DFT results

BLYP run on In5GaSe6, freestanding sheet finished: calculated energy band gap = 1.75 eV
HSE06@PBE run on zinc-blende beryllium selenide [F-43m] finished: calculated energy band gap = 3.52 eV [experiment: band gap = 4.3 eV (adamantine, 300 K)]
PBEsol run on IrCo2NiPt4 [P4/mmm] finished: calculated energy band gap = 0.00 eV
HSE06+D3(BJ) run on CdZnSeTe [P3m1] finished: calculated energy band gap = 0.81 eV
RPBE run on TaSiC2 [P3m1], at 6 GPa finished: calculated energy band gap = 0.00 eV
PBE run on YAlN2 [R-3m], on the lattice of YScN2 finished: calculated energy band gap = 1.05 eV
AM05 run on ScNbSi4 [I4/mmm] finished: calculated energy band gap = 0.00 eV
PBEsol run on zinc-blende InSb [F-43m], -1% uniaxial strain along [001] finished: calculated energy band gap = 0.00 eV [experiment: unstrained InSb (ZnS type, F-43m): band gap = 0.17 eV (298 K)]